Computed values

Within rev-vdW-DF2, an ordered monolayer of the phosphonic acid C4H11O3P (R-PO(OH)2 → RPO3* + H2, R = butyl) on (110) face of bare molybdenum (4.77 molecules per nm², 1 per cell) is found to have a N_gauche in the tails of 0 per cell, an average number of bonds to the surface of 3 per molecule and an average O–Mo bond length (molecule–surface) of 2.05 Å.

gaseous CCl3I (name: trichloroiodomethane) was studied in ωB97M-V without VV10//ωB97X-D3(BJ) (remark: not checked against measurements), where its isotropic static electronic polarizability equals 13.3 Å3.

Within HSE06-D3(BJ)//r2SCAN+rVV10, the reaction N-H* + Ru(EtCp)2 → N-Ru(EtCp)* + EtCpH (Ru(EtCp)2 = bis(ethylcyclopentadienyl)ruthenium) at a full inhibitor layer of dichlorodimethylsilane (bound by SiMe2Cl2 + H* → SiC2H6Cl* + HCl; 2.6 per nm²) on amorphous Si3N4 film surface with NH2 and NH site densities of 4.3 and 4.3 nm⁻², respectively (1.16 nm² cell) (remark: not checked against measurements; a higher saddle may lie on the way; an unconfirmed saddle; its edge-sharing tetrahedra may be unusually reactive; one patch of a glass that a learned potential made; the slab has a lower form) is found to have a saddle-point energy relative to the isolated reactants of 3.53 eV, an activation barrier from the adsorbed state of 4.41 eV and an E_TS(inhibited) − E_TS(uninhibited), each at its best site of 1.85 eV.

An H atom (neighbours In at 1.74 Å (which has 4 O), In at 2.35 Å (4 O); nearest O at 2.85 and 2.97 Å) at an O vacancy holding two H (charge 0; as two H on metals; the missing O was bonded to 3 In; nearest metals In at 2.0 Å, In at 2.3 Å, In at 2.8 Å, Zn at 3.5 Å and Zn at 3.6 Å) in a-InZnO (In:Zn = 1:5) was studied in LAK on r2SCAN geometries (remark: such values missed their lab check, which had only other elements; a learned potential made the glass), where its NQCC C_Q for ²H equals 0.067 MHz and its EFG asymmetry parameter η equals 0.11.

gaseous SnCl(NH2)3 (name: triamidochlorotin) was studied in binary-encounter-Bethe (BEB) theory on Hartree-Fock orbitals with an ωB97M-V threshold (remark: not checked against measurements), where its ⟨σ_ion v⟩ for Maxwellian electrons at kT_e = 2 eV equals 3.3e-16 m³/s, its ⟨σ_ion v⟩ for Maxwellian electrons at kT_e = 3 eV equals 2.8e-15 m³/s, its ⟨σ_ion v⟩ for Maxwellian electrons at kT_e = 5 eV equals 1.8e-14 m³/s and its ⟨σ_ion v⟩ for Maxwellian electrons at kT_e = 10 eV equals 9.7e-14 m³/s.

an isolated Zn⁰–Te⁰ atom pair (lowest electronic state found, relative to the separate atoms) was studied in scalar-relativistic r2SCAN (remark: not checked against measurements), where its V(r = 0.3 Å) equals 9489.0 eV, its V(r = 0.35 Å) equals 6377.9 eV, its V(r = 0.4 Å) equals 4490.5 eV, its V(r = 0.45 Å) equals 3187.9 eV, its V(r = 0.5 Å) equals 2270.8 eV and its V(r = 0.6 Å) equals 1241.5 eV.

Within r2SCAN+rVV10//rev-vdW-DF2, the reaction Me-amd* + HI* → HMe-amd* + I* on Ru(0001) (HMe-amd: N,N'-dimethylacetamidine, Me-amd: N,N'-dimethylacetamidinate) (remark: not checked against measurements) is found to have a ΔE_rxn (species adsorbed separately) of -2.24 eV.

the gas-phase dissociation ZrMeF3⁻ → ZrMeF2⁻ + F was studied in ωB97M-V//ωB97X-D3(BJ) (remark: not checked against measurements), where its E_diss at 0 K equals 6.40 eV.

the attack of HCl on Sn(CH3)(OH)2-OSn(OH)2CH3 (a cluster representing a tin-oxo resist) that breaks the Sn–O bond in water (3 further explicit waters, etchant at 1 mol/L, its parts already together, a path on which the metal first binds the new group) was studied in PBE0-D3(BJ)/SMD//B3LYP-D4 (remark: this method missed its lab check; includes the metal's uptake of water; the metal may hold too few waters; forms with a further bridge, which can be much lower, were left out), where its complexation free energy at 25 °C (reactant complex minus separated reactants) equals -31.8 kJ/mol, its ΔG at 25 °C from the separated reactants to the first transition state (Sn–Cl bond formation with hydrogen transfer) equals -8.6 kJ/mol, its ΔG of the intermediate vs. separated reactants (bond intact, new ligand other than H2O on the metal, 25 °C) equals -59.2 kJ/mol and its Gibbs energy ΔG of the post-reactive complex relative to the reactants at infinite separation (25 °C) equals -44.9 kJ/mol.

Within r2SCAN-D4//ωB97X-D3(BJ), the homogeneous gas reaction InCl3 + SiCl3 → InCl2 + SiCl4 (abstraction route) is found to have a molar reaction enthalpy Δ_rH at T = 298 K of -94.5 kJ/mol.

Within r2SCAN+rVV10, the reaction Ti-O + H2O → Ti-OH + H-O of one molecule with one Ti-O bond in glassy TiO2 (at one 1.82 Å bond picked for a low product, with the attacked Ti bonded to 5 O, and the leaving O to 2 Ti at an angle of 146° to the bond, in the product) (remark: a learned potential made the glass; other bonds change too; the attacked bond doesn't fully break) is found to have a Bader charge on the attacked Ti atom of 2.31 e, an AIM charge on the departing oxygen atom of -1.24 e, a Bader effective charge of the O atom originating from the molecule of -1.27 e and a net Bader charge on the transferring H of 0.66 e.

Within ωB97M-V//ωB97X-D3(BJ), gaseous IrF2Cl⁻ (anion of: chlorodifluoroiridium) (remark: a ground state's spin is unsure) is found to have a GS spin multiplicity of 2.

Within r2SCAN with semicore states, an O atom (bonded to 3 In and 1 Ga at 2.00 to 2.21 Å) in amorphous phase of In-Ga-Zn-O with 4:1:1 cation stoichiometry (defect-free, quenched sample 3) (remark: such values missed their lab check; a learned potential made the glass) is found to have a NQCC C_Q for ¹⁷O of 2.59 MHz.

Within hybrid DFT (HSE06), O at an interstitial site in amorphous In-Ga-Zn oxide (In:Ga:Zn = 10:1:1 at. ratio) (at a site where it rests at charge 0 as a peroxide ion, with O bonded to Ga at 1.87 Å, In at 2.24 Å, and O bonded to In at 2.21 Å, In at 2.30 Å, Fermi level at the conduction band minimum, against ½O2) (remark: a learned potential made the glass; not checked against measurements, and a related check on crystals missed; one site in one model) is found to have an energy required to form the defect in charge state 0 of 0.90 eV and an energy required to form the defect in charge state -2 of 0.29 eV.

MeOH adsorbed on Si(100)-(2×1), with one H on each dimer atom (coverage 0.85 per nm², intact) was studied in RPBE-D3//r2SCAN+rVV10 (remark: not checked against measurements), where its energy of adsorption, negative when adsorption is favorable equals -0.22 eV.

Within PBE0-D3(BJ), the gas-phase reaction SnF(OH)3 → SnF(OH)2 + OH is found to have a reactant Sn-O distance to the leaving group of 1.937 Å, a total Wiberg-Mayer bond index to the leaving ligand of 0.77, a reciprocal of the compliance constant of the bond that breaks of 356 N/m, a q_Bader(LG), reactant (LG = leaving group) of -0.61 e and a vertical electronic dissociation energy (unrelaxed fragments) of 370 kJ/mol.

gaseous Cu(Me-amd) (10 Pa in 100 Pa of N2, Me-amd: N,N'-dimethylacetamidinate) was studied in unimolecular rate theory on r2SCAN-D4//PBE0-D3(BJ) (remark: the same calculation in ωB97M-V missed its lab check on main-group rates; the vapour is mostly oligomers, which may decompose faster; faster routes may be missing), where its log10 of an upper bound on the summed one-step unimolecular decomposition rates via monomers in s⁻¹ at 100 °C equals -29.9, its log10 of an upper bound on the summed one-step unimolecular decomposition rates via monomers in s⁻¹ at 200 °C equals -18.3, its log10 of an upper bound on the summed one-step unimolecular decomposition rates via monomers in s⁻¹ at 300 °C equals -10.8, its log10 of an upper bound on the summed one-step unimolecular decomposition rates via monomers in s⁻¹ at 400 °C equals -5.9 and its temperature at which an upper bound on the total one-step unimolecular decomposition rate by way of monomers reaches 0.01 s⁻¹ equals 525 °C.

Within HISS, silicon dangling bond with two Si neighbors and one O neighbor, near the interface of a HfO2/SiO2 bilayer on Si(001) (0.5 Å into the Si from interface 4, the lower (001) face of Si against SiO2, total charge 0, reaction: among the atoms of Si-H + HF, a step that breaks Si-H, O-H and Hf-F and forms Si-F, Hf-H and H-H) (remark: one path at one site in one model; the start differs between HSE06 and r2SCAN; not checked against measurements) is found to have an energy difference between final and initial states, E_f − E_i of 0.58 eV.

the decomposition of adsorbed SiHN(C(CH3)(NCH3))(CH3) to adsorbed SiN(C(CH3)(NCH3))(CH3) and adsorbed H over Rh(111) was studied in RPBE//rev-vdW-DF2 (remark: not checked against measurements), where its ΔE_rxn (species adsorbed separately) equals -0.51 eV.

The reaction Mo(CO)6 → Mo(CO)5* + CO on H-passivated 4H-SiC(0001) with one H atom per top-layer Si (0.98 nm² cell) was studied in rev-vdW-DF2//r2SCAN+rVV10 (remark: not checked against measurements; on the hexagonally stacked one of this polytype's two terraces), where its reaction energy from the separated reactants to the adsorbed products equals 0.82 eV, its net reaction energy with reactants and products at infinite separation equals 0.97 eV and its by-product desorption energy equals 0.15 eV.

Within HSE06 on r2SCAN geometries, an O atom (bonded to 1 In and 2 Ga; 3.42 Å from the defect) at interstitial H (charge +1; as a hydroxyl; nearest metals Ga at 2.5 Å, Ga at 2.7 Å, In at 2.8 Å, Ga at 3.3 Å and Ga at 3.9 Å) in amorphous InGaZnO4 of low density (4.75 g/cm³) (remark: such values missed their lab check; a learned potential made the glass; includes a lasting rearrangement of the glass) is found to have a NQCC C_Q for ¹⁷O of 7.24 MHz.

The band of the N-C stretch of CH2 bonded to C and N (mixed with the N-C stretch of CH3 bonded to N; skeletal bend at Hf bonded to two N and two O; 2 modes per cell) at the reacting site after the step O-H* + O-Hf(NEtMe)3* → (O)2Hf(NEtMe)2* + HNEtMe (earlier: Hf(NEtMe)4 binds at O-H and loses NEtMe as HNEtMe) on amorphous SiO2 with 4.1 OH/nm² (1.5 nm² cell) was studied in DFT-PBEsol (remark: not checked against measurements; one small patch, and a learned potential made the glass; the product may have lower forms), where its absolute IR intensity A per cell (E-field perpendicular to the surface) equals 2.7 km/mol.

Within hybrid DFT (HSE06), a substitutional In impurity at the Al site in CuAu-ordered Ga0.5Al0.5As (an ordered alloy, with the pure elements as reservoirs) (remark: not checked against measurements) is found to have a defect formation energy E^f for a mid-gap Fermi level of 0.70 eV, a lowest-formation-energy charge state at midgap of 0.00 e and an E_form at the VBM (q = 0) of 0.70 eV.

Within RPBE//rev-vdW-DF2, the loss of one I atom from adsorbed SiICH2CHCH2 to the Ni/Si-terminated NiSi(111) surface, leaving SiCH2CHCH2* and I* (remark: not checked against measurements; the surface itself rearranges; a pose that displaces a surface atom is lower) is found to have a ΔE_rxn (species adsorbed separately) of -0.23 eV.

Within DFT (r2SCAN), Cu dopant at the coincident-lattice interphase boundary between Ru(0001) and body-centred cubic Ta(110) (one solute atom per 0.76 nm², matched at 6:5 surface cells, rotated by 19.5°, Ta strained by 0.2% and -1.8%) (remark: this method missed its lab check; an idealized interface, with no sites tried inside the Ta; the conductor would break within itself first) is found to have a Rice-Wang strengthening energy per solute atom (positive = strengthening, negative = embrittling), solute remaining on the Ta surface of -0.47 eV and a ΔW_sep (solute on the Ta fracture surface) of -0.10 J/m2.

gaseous TaO(OH)3 (name: trihydroxooxotantalum) was studied in binary-encounter-Bethe (BEB) theory on Hartree-Fock orbitals with an ωB97M-V threshold (remark: not checked against measurements; Hartree-Fock's electronic state may differ from DFT's), where its total electron-impact ionization cross section at 100 eV equals 10.3 Å², its total electron-impact ionization cross section at 200 eV equals 8.92 Å², its total electron-impact ionization cross section at 500 eV equals 5.62 Å² and its total electron-impact ionization cross section at 1000 eV equals 3.50 Å².

TaBr4* on the N-terminated ε-TaN(10-11) surface was studied in optB88-vdW//rev-vdW-DF2 (remark: the same calculation in rev-vdW-DF2 missed its lab check; some starts fell apart, so it may be short-lived), where its E_ad (negative = bound) equals -5.45 eV and its E_f [reference phases: Ta(s), HBr(g), H2(g)] equals -8.10 eV.

an isolated Mg⁰–Re⁰ atom pair (lowest electronic state found, relative to the separate atoms) was studied in scalar-relativistic r2SCAN (remark: not checked against measurements; lacks spin-orbit coupling, which matters here), where its V(r = 0.9 Å) equals 167.1 eV, its V(r = 1 Å) equals 108.8 eV, its V(r = 1.1 Å) equals 71.02 eV, its V(r = 1.2 Å) equals 46.34 eV, its V(r = 1.3 Å) equals 30.85 eV and its V(r = 1.4 Å) equals 21.02 eV.

Within HISS, a Ge3≡Ge• dangling bond near the Al2O3/Ge(001) interface (0.5 Å into the Ge from interface 2, the lower (001) face of Ge against Al2O3) (remark: one site in one model; the same calculation in HSE06 failed its lab check on Si and SiC) is found to have a spacing of the (q/q−1) and (q+1/q) charge transition levels, U_eff = ε(q/q−1) − ε(q+1/q), at q = 0 of 0.56 eV.

Within TASK, hydrogen at an interstitial site near the interface of nitrided SiO2 with the polar basal faces of 4H-SiC (2.1 Å into the 4H-SiC from interface 2, the C face, (000-1), of 4H-SiC against nitrided SiO2, bonded to 1 C at charge +1, bonded to 1 C at charge -1) (remark: one site in one model; shallow levels aren't counted) is found to have a stable charge state at the VBM of 4H-SiC of 1 e and a defect charge state with the Fermi level at the conduction band edge of 4H-SiC of -1 e.

O at a substitutional site in diamond-cubic germanium (neutral, O relaxed off the site, 1e20 defects/cm³) was studied in r2SCAN + T-matrix and Boltzmann transport (remark: this method missed its lab check; rough, as an atom is too loosely held to be harmonic; sensitive to a small gap between the defect's levels), where its average rate of phonon scattering by defects at 0.5 THz from bond-stiffness changes alone equals 0.30 ns⁻¹, its average rate of phonon scattering by defects at 1 THz from bond-stiffness changes alone equals 44 ns⁻¹, its average rate of phonon scattering by defects at 1.5 THz from bond-stiffness changes alone equals 110 ns⁻¹, its average rate of phonon scattering by defects at 2 THz from bond-stiffness changes alone equals 110 ns⁻¹, its average rate of phonon scattering by defects at 3 THz from bond-stiffness changes alone equals 96 ns⁻¹ and its average rate of phonon scattering by defects at 4 THz from bond-stiffness changes alone equals 53 ns⁻¹.

Within r2SCAN+rVV10, wurtzite GaN with 16.7% Zn and 16.7% Hf on the cation sublattice ((0001) film at 0% biaxial strain, one quasi-random Ga32Zn8Hf8N48 cell) (remark: not checked against measurements) is found to have a unit-cell dimension a of 3.259 Å and a lattice constant c of 5.213 Å.